Computed values

With r2SCAN, we obtain for C and S on each other's sites in monoclinic V$_6$CS$_2$ (C2/m, monoclinic) (charge: 0) a formation energy of a close antisite pair of 2.40 eV.
With r2SCAN, we obtain for Ag and Pd on each other's sites in orthorhombic Ag$_2$PdO$_2$ (Immm, orthorhombic) (charge: 0) a formation energy of a close antisite pair of 1.31 eV.
Calculations on S and Se on each other's sites in tetragonal ordered CdSe$_{0.5}$S$_{0.5}$ (I$\bar{4}$2d, tetragonal) (charge: 0) with r2SCAN+rVV10 yield a formation energy of a close antisite pair of 0.02 eV.
With r2SCAN, we obtain for O and S on each other's sites in cubic Zn$_4$OS$_3$ (P$\bar{4}$3m, cubic) (charge: 0) a formation energy of a close antisite pair of -0.30 eV.
Calculations on Al and Ga on each other's sites in Cu2GaAlO4 (P-3m1) (charge: 0) with r2SCAN yield a formation energy of a close antisite pair of -0.09 eV.
Calculations on Se and V on each other's sites in monoclinic V$_5$Se$_4$ (C2/m, monoclinic) (charge: 0) with r2SCAN yield a formation energy of a close antisite pair of 4.75 eV.
Calculations on Ni and Pt on each other's sites in NiPt8 (I4/mmm) (charge: 0) with r2SCAN yield a formation energy of a close antisite pair of 0.12 eV.
With r2SCAN, we obtain for Ni and Sc on each other's sites in cubic ScNi$_2$ (Fd$\bar{3}$m, cubic) (charge: 0) a formation energy of a close antisite pair of 2.02 eV.
Calculations on Si and Zn on each other's sites in tetragonal CaZn$_2$Si$_2$ (I4/mmm, tetragonal) (charge: 0) with r2SCAN yield a formation energy of a close antisite pair of 0.77 eV.
With r2SCAN, we obtain for Ag and Cu on each other's sites in tetragonal Ag$_2$Cu$_2$O$_3$ (I4$_1$/amd, tetragonal) (charge: 0) a formation energy of a close antisite pair of 0.86 eV.
With r2SCAN, we obtain for Ge and Si on each other's sites in monoclinic ordered NiGe$_{0.5}$Si$_{0.5}$ (P2$_1$/m, monoclinic) (charge: 0) a formation energy of a close antisite pair of 0.09 eV.
Calculations on Bi and Tl on each other's sites in rhombohedral thallium bismuth telluride (R$\bar{3}$m, rhombohedral) (charge: 0) with r2SCAN+rVV10 yield a formation energy of a close antisite pair of 1.20 eV.